When Ir2CuO6 (P42/mnm) is calculated with HSE06 hybrid DFT, the density of states within about 0.4 eV of the Fermi level is 0.360 states/eV per atom. When B$_2$Ca$_2$Ru$_4$SiSn$_3$ (I4mm, No. 107) is calculated with DFT-LDA, the volume is 16.8 Å³/atom. When As$_3$Be$_2$GePSi (P1, No. 1) is calculated with r2SCAN meta-GGA, the mean distance from As to its 4 nearest neighbours is 2.325 Å. We ran r2SCAN meta-GGA on $\mathrm{V_{Ge}}^{0}$ (next to 3 Ge and 1 Si) in Ge$_3$Si (Pmmn, No. 59) (32-atom cell) and found that its mean outward shift of the defect site's first shell of neighbours is -0.258 Å and its largest shift of a host atom is 0.379 Å.